HfSSe [P2/m] (+3% biaxial strain in the (100) plane, other dimensions held) was studied in rev-vdW-DF2, where its lowest zone-center optical phonon frequency (negative if imaginary) equals 33.52 cm⁻¹.
Within PBE, GeTi2O6 [#21] is found to have a lowest zone-center optical phonon frequency (negative if imaginary) of -33.91 cm⁻¹ and a mean clamped-ion dielectric constant of 3.238.
Sn2GeSi [#156] (+1.5% (0001) biaxial strain) was studied in PBE, where its lowest zone-center optical phonon frequency (negative if imaginary) equals 39.58 cm⁻¹.
Within rev-vdW-DF2, MoSeTe [P-6m2] is found to have a lowest zone-center optical phonon frequency (negative if imaginary) of 26.49 cm⁻¹.
MgGeN2 [R3m] was studied in PBE, where its lowest zone-center optical phonon frequency (negative if imaginary) equals 155.2 cm⁻¹.
BaMgS2 [#166] was studied in PBE (remark: doubtful), where its lowest zone-center optical phonon frequency (negative if imaginary) equals 128.9 cm⁻¹.
Within PBEsol, GaAl3O6 [R3] (on the lattice of ScAl3O6) is found to have a lowest zone-center optical phonon frequency (negative if imaginary) of 197.1 cm⁻¹, a mean clamped-ion dielectric constant of 3.606, a polarization-averaged long-wavelength refractive index of 1.899 and a double refraction (ne − no) of -0.024.
Within spline MEAM (force field), open-framework Si (Si24) (-2.25% (001) biaxial strain) is found to have a lowest zone-center optical phonon frequency (negative if imaginary) of 60.41 cm⁻¹.